First-principles data

formula; symmetry; case; functional; remark; result; experiment
InTaSe4; P2/c; -1% uniaxial strain along [100]; r2SCAN; -; cell volume per atom 25 Å3/atom; -
Cs3Au2I; Immm; uniaxially strained by -3% along [001]; PBEsol; -; "strain energy 0.998 meV per atom; uniaxial stress σ (positive in tension) -0.213 GPa"; -
GaAlSTe2; Cc; -; r2SCAN; -; formation enthalpy -0.6 eV per atom; -
SnPtS4; P2/m; -; PBEsol; -; θD from the mean sound velocity 249.3 K; -
Ag2Sc2S3Se; C2; -1% biaxial strain in the (001) plane; PBEsol; -; cell volume per atom 24 Å3/atom; -
Ti8CuRuRh2; I4/mmm; -; PET-MAD-S 1.6 (machine-learned potential); without LO-TO splitting; top zone-centre optical mode 316 1/cm; -
PdS6F2; C2/m; -; r2SCAN+rVV10; without LO-TO splitting; top zone-centre optical mode 542 1/cm; -
HfRuP; P-62m; -; HSE06; doubtful: the average over energy may be far from the value at the Fermi level itself, and can even change the other way; electronic density of states near the Fermi level (within about 0.2 eV) 0.429 states/eV per atom; -
SrSiP; P4/nmm; -; HSE06; -; formation enthalpy -0.6 eV per atom; -
Pt3VSe2Te6; P3m1; -; rVV10; -; formation enthalpy -0.1 eV per atom; -
La2CoSn; R3m; (11-20) in-plane biaxial strain of +0.8%; r2SCAN; -; minimum optical phonon frequency ω_min at the Γ point (imaginary modes negative) 82.55 1/cm; -
ScPtPd2; P4/mmm; at 5 gigapascals; r2SCAN+SOC; -; cell volume per atom 15 Å3/atom; -
SiC (carborundum); C2/m; -; HSE06; -; "lattice constant a 10.11 Å; b-axis length 3.085 Å; c-axis length 5.574 Å; crystallographic density Dx 3.105 g/cm^3; nearest-neighbor distance averaged over all atoms 1.750 Å; lattice angle β of the conventional cell 99.17 °"; SiC (6H, P63mc): density 3.21 g/cm³
SrMgPdZn; R3m; -; r2SCAN; -; "crystallographic density Dx 4.807 g/cm^3; nearest-neighbor distance averaged over all atoms 2.765 Å; lattice constant a 4.569 Å; c-axis length 16.27 Å; avg. NN distance at the Pd site (10 neighbors) 2.988 Å"; -
AgCu2SbTe4; I-42m; at 4 gigapascals; r2SCAN; -; electronic density of states near the Fermi level (within about 0.2 eV) 0.123 states/eV per atom; -
KC2N2Br; C2/m; -; PBEsol; -; formation enthalpy 0.1 eV per atom; -
Au4AgSn3; Pmm2; uniaxially strained by +1% along [001]; PBEsol; -; computed band gap 0.0 eV; -
TiRuTe; F-43m; on the lattice of TiFeTe; PBEsol; without LO-TO splitting; top zone-centre optical mode 305 1/cm; -
MgMn5SSe5; Cm; -; HSE06; not the ground state; computed band gap 1.2 eV; -
YAg2Al3; P6/mmm; -; HSE06; -; computed band gap 0.0 eV; -
GaAlBP3; P3m1; -; PBEsol; -; computed minimum direct energy gap 1.066 eV; -
Sc2Ga2InN5; Immm; -; SevenNet-0 (machine-learned potential); -; "isotropic shear modulus μ (Hill approximation) 96.29 GPa; VRH Young's modulus 247.6 GPa; maximum phonon frequency at Γ (simulation cell) 603.1 1/cm; Poisson's ratio from the Hill-averaged bulk and shear moduli 0.286; longitudinal wave speed cL in a polycrystal 7.231 km/s; transverse acoustic velocity vT in polycrystalline form 3.961 km/s"; -
CrTi2SiC4; P3m1; -; TM; -; cell volume per atom 12 Å3/atom; -
BaLiSn; P63/mmc; -; PBEsol; -; bulk modulus B0 23 GPa; -